DFT results

Na$_{3}$AuCo$_{4}$O$_{8}$ (sodium gold cobalt oxide) (Imm2) by r²SCAN (remark: doubtful) → harmonic average of the effective mass of holes over crystal directions 4.133 m_e
Ir3Fe4 (I4/mmm) by PBEsol+DMFT → maximum PM-phase persistent d-shell moment 1.976 μ_B, max. d-shell μ$_{inst}$ 2.434 μ_B
Rb$_{2}$NiF$_{5}$ (rubidium nickel fluoride) (P4/mmm), Cs-for-Rb substitution, on 1 of 8 sublattice sites by HSE06 → computed largest E$_{g}$ near the Fermi energy 2.879 eV, computed E$_{gap}$ (HOMO-LUMO) 2.879 eV, net spin magnetic moment per cell 4 μ_B, maximum spin magnetic moment on a single atom 0.914 μ_B
intermetallic Ta$_{8}$Ag(1 1 0) surface (I4/mmm), t$_{film}$ = 13.6 Å by HSE06 → DOS within ~0.2 eV of E$_{F}$ 0.831 states/eV per atom
Sc$_{6}$BiSe$_{3}$ (scandium bismuth selenide) (P2$_{1}$/m) by PBEsol → shortest nearest-neighbor distance 2.571 Å
In$_{2}$S$_{2}$Se (R$\bar{3}$m) by r2SCAN+D4 → harmonic average of the effective mass of holes over crystal directions 0.759 m_e
Hf$_{5}$Te$_{4}$Se$_{4}$ (C2/m) by MACE-MPA-0 (machine-learned potential) → volume per atom 26.2 A^3/atom
intermetallic SrMgPdAg(11$\bar{2}$0) surface (R3m), t$_{film}$ = 9.2 Å by HISS+SOC → work function Φ 3.37 eV
intermetallic Cu$_{2}$InSn (Pmmn) by HSE12s → computed electronic band gap 0.00 eV
NbVS$_{5}$ (niobium vanadium sulfide) (P2$_{1}$/m), two-dimensional (2D) nanosheet, 2-layer-thick film by r2SCAN+D3(BJ) → energy of cleavage 0.47 J/m²
intermetallic AgCu$_{9}$ (C2/m) by vdW-DF3-opt2 → DOS within ~0.2 eV of E$_{F}$ 0.297 states/eV per atom
LuNbO$_{4}$ (lutetium niobium oxide) (C2/m), (0 0 1) face, t$_{film}$ = 20.2 Å by HISS+SOC (remark: doubtful: it includes the strain energy of another functional's geometry) → specific surface energy 1.13 J/m²
MgAuBiTe$_{3}$ (magnesium gold bismuth telluride) (P2$_{1}$/m), Cd-for-Mg substitution, on 1 of 4 sublattice sites by r2SCAN+SOC (remark: doubtful: it includes the strain energy of another functional's geometry) → substitution energy 0.94 eV
TiTe$_{2}$ (titanium telluride) (P6$_{3}$mc), two-dimensional (2D) nanosheet, 4-layer-thick film by vdW-DF-cx → DOS within ~0.2 eV of E$_{F}$ 0.506 states/eV per atom
GaAlS3 (Cmc21), sheet, 2 layers by HSE06+D3 → electron effective mass 0.33 m_e
intermetallic V$_{11}$Fe (Immm) by SevenNet-l3i5 (machine-learned potential) → wavenumber of the lowest-lying optical phonon at the Brillouin zone centre (negative if imaginary) 76.43 cm-1